Pd4BiTe7 [#146]
functional: r2SCAN meta-GGA
logarithmic mean energy of the phonons that couple: 10.2 meV
London penetration depth without defects in r2SCAN: 87 nm
coherence length without defects in r2SCAN: 76 nm
spread of the superconducting gap over the Fermi surface in r2SCAN: 70 %
product of λ and the phonons' mean square energy in r2SCAN: 103 meV²